Simulation summary

Ni$_{4}$La$_{3}$Si$_{2}$ (space group C2/m, #12) by DFT (r2SCAN) → bare conduction-electron plasma energy E$_{p}$ 2.70 eV, lowest principal unscreened plasma frequency 1.82 eV, lowest plasmon energy 13.24 eV, quasi-static Q$_{LSPR}$ (−ε$_{1}$/ε$_{2}$) at 633 nm 0.04, total solar absorptance of an opaque surface 44 %, visible light transmittance of a 10 nm film 27 %
WAmFeNaO$_{6}$ (space group P2$_{1}$, #4) by r2SCAN+U → VBM offset between the two spin channels 1.21 eV, opposite-spin CBM relative to the overall CBM 1.45 eV
Al$_{4}$Sr$_{3}$Ge$_{2}$ (space group P$\bar{6}$2m, #189) by DFT (r2SCAN) → optical dielectric constant (real part, 633 nm) 0.66, imaginary part of the dielectric constant at a wavelength of 633 nm 23
TaRbOBr$_{2}$Cl$_{2}$ (space group C2, #5) by r2SCAN+SOC → hole-band spin splitting 18 meV, spin-splitting parameter α of the valence band 0.22 eV Å, conduction band spin-splitting energy 18 meV, spin-splitting parameter α of the conduction band 0.10 eV Å